Simulation summary

Ti2TaAl3 (space group Cmmm, #65) was studied in PBEsol+DMFT, where its maximum dynamically screened moment of a d shell in the paramagnetic state equals 0.206 μB, its highest instantaneous on-site magnetic moment of the d electrons equals 1.632 μB and its quasiparticle mass renormalization equals 1.165. Within HSEsol, Ta4Ni5Ir3 (space group C2/m, #12) is found to have a density of electronic states g(E) within roughly 0.4 eV on either side of the Fermi level of 0.562 states/eV per atom and a ΔE_mix vs. Cmmm TaIr2 and Cmmm TaNi2 of 13.47 meV/atom.